{"formula": "rhombohedral ordered Mg0.4Cd0.6Se", "sg": "R-3m, #166", "case": "shear strain of +1.8% between the [1-100] and [11-20] directions", "xc": "r2SCAN", "remark": "without LO-TO splitting", "highest optical phonon frequency at Γ [cm^-1]": 300}
{"formula": "tetragonal In2Al2PAs3", "sg": "P-4m2, #115", "case": "biaxially strained by +1% in the (110) plane", "xc": "r2SCAN+D4", "calculated energy band gap [eV]": 1.3}
{"formula": "trigonal SrBiAsO6", "sg": "P312, #149", "case": "+2.4% (0001) biaxial strain, out-of-plane dimension fixed", "xc": "HSE06", "calculated smallest direct gap [eV]": 3.013, "strain energy per atom [meV/atom]": 16.80, "direction-averaged in-plane stress σip (positive for tension) [GPa]": 7.553}
{"formula": "monoclinic CsRbZn2I6", "sg": "Cm, #8", "xc": "SevenNet-l3i5 (machine-learned potential)", "bulk modulus K [GPa]": 5}